Computed values

DFT-HSE06 predicts that the O-Se pair (O$_{\mathrm{i}}$–Se$_{\mathrm{Si}}$) in Si (charge-state-specific ground-state geometry) has a hydrostatic strain-induced shift in formation energy for charge state q = +1 at ΔV/V = -1.5%, with E$_{F}$ at the valence band maximum of 152 meV, a hydrostatic strain-induced shift in formation energy for charge state q = +1 at ΔV/V = +1.5%, with E$_{F}$ at the valence band maximum of -151 meV, a change in defect formation energy at -2% biaxial strain in the (001) plane, most favorable orientation, charge state +1, Fermi level at the VBM of 272 meV, a change in defect formation energy at +2% biaxial strain in the (001) plane, most favorable orientation, charge state +1, Fermi level at the VBM of -131 meV, a change in defect formation energy at -1% strain under uniaxial stress along [110] for charge state +1, most favorable orientation, Fermi level at the VBM of 75 meV and a change in defect formation energy at +1% strain under uniaxial stress along [110] for charge state +1, most favorable orientation, Fermi level at the VBM of -94 meV.